DFT results

Formula, Case, Method, Remark, Result
low-density a-InGaZnO4 (ρ = 5.53 g/cm³), "O atom (bonded to 2 In and 1 Ga; 2.64 Å from the defect) at interstitial H (charge -1; as a hydroxyl; nearest metals Ga at 2.4 Å, In at 2.6 Å, In at 2.7 Å, Ga at 2.7 Å and Ga at 2.9 Å)", LAK on r²SCAN geometries, "such values missed their lab check; a learned potential made the glass; metals trap two of the electrons, and in HSE06 such forms are almost never as stable as charge +1", quadrupole coupling C_Q of ¹⁷O 3.55 MHz
F-decorated Σ3(110) twist GB in bcc-Mo, "interstitial, 4.75 solute atoms per nm²", DFT-r2SCAN, -, "shortest F-Mo distance 2.13 Å; Bader charge of the F solute -0.83 e; expansion normal to the boundary, relative to the clean one 0.42 Å"
a-In-Ga-Zn-O (In:Ga:Zn = 1:4:1) containing an F_i defect, "at a site where it rests at charge -1 as a fluoride ion, with F bonded to Ga at 1.90 Å, Zn at 2.01 Å, Fermi level at the conduction band minimum, against ½F2", HISS, a learned potential made the glass; not checked against measurements; one site in one model, formation energy (charge -1) -4.01 eV
atomic chlorine overlayer on the copper (111) surface, 0.9 nm² cell, rev-vdW-DF2, -, work function (5.5 per nm²) 5.56 eV; mean Bader charge per adsorbate (5.5 per nm²) -0.48 e; work function (6.7 per nm²) 5.69 eV; mean Bader charge per adsorbate (6.7 per nm²) -0.47 e; work function (7.8 per nm²) 5.87 eV; mean Bader charge per adsorbate (7.8 per nm²) -0.46 e
rupture of the Si–N linkage upon OH⁻ attack on Si(OH)3–NHSi(OH)3 (a molecular model of silicon nitride) in aqueous media, "3 further explicit waters, etchant at 1 mol/L, associative path", PBE0-D3(BJ)/SMD//B3LYP-D4, this method missed its lab check, "Gibbs energy of the reactant complex relative to the separated reactants (25 °C) -19.5 kJ/mol; Gibbs energy of the first transition state relative to the separated reactants (Si-O forms and H transfer, 25 °C) 32.1 kJ/mol; Gibbs energy of the first intermediate relative to the separated reactants (adduct, 25 °C) 6.6 kJ/mol; Gibbs energy of the second transition state relative to the separated reactants (H transfer, 25 °C) 28.3 kJ/mol; Gibbs energy of the second intermediate relative to the separated reactants (adduct, 25 °C) -10.4 kJ/mol; Gibbs energy of the third transition state relative to the separated reactants (Si-N breaks, 25 °C) -8.1 kJ/mol"
aqueous cleavage of the Ge-H bond of GeH(GeH3)2-H (a cluster model of germanium) by water (helped by NH3), "3 further explicit waters, etchant at 1 mol/L, direct path with no adduct", PBE0-D3(BJ)/SMD//B3LYP-D4, this method missed its lab check, "Gibbs energy of the reactant complex relative to the separated reactants (25 °C) 24.6 kJ/mol; Gibbs energy of the transition state relative to the separated reactants (Ge-O forms, Ge-H breaks and H transfer, 25 °C) 137.4 kJ/mol; Gibbs energy of the product complex relative to the separated reactants (25 °C) 29.1 kJ/mol"
gaseous ZnEt(nBu), name: butyl(ethyl)zinc, ωB97M-V//ωB97X-D3(BJ), -, C 2p share of the orbital emptied by vertical ionization 80 %; H 1s share of the orbital emptied by vertical ionization 11 %; C 2s share of the orbital emptied by vertical ionization 5 %; share of the orbital emptied by vertical ionization that lies outside the free atoms' occupied shells 4 %; root-mean-square radius of the orbital emptied by vertical ionization 2.3 Å
a-In-Ga-Zn-O (In:Ga:Zn = 10:1:1) containing an H_i defect, mean over sites, DFT-HSE06, "a learned potential made the glass; probably too shallow; leaves out levels buried in the valence band, so may be too shallow", filled Kohn-Sham level of H relative to the conduction band minimum (charge -1) -1.59 eV